Simulation summary

According to HSE12s, Mg3Pt2 [P-3m1, No. 164] has a density of states within about 0.2 eV of the Fermi energy of 0.311 states/eV per atom, a Hill-averaged shear modulus GH of 36.50 GPa, a Young's modulus E in the Hill approximation of 96.53 GPa, an elastic constant C11 of 135.8 GPa, an elastic constant C12 of 69.74 GPa and an elastic constant C13 of 60.36 GPa.
At the DFT (r2SCAN) level, PdEu [Cmcm, No. 63] shows a net magnetic moment μ of 3.48 μB/atom.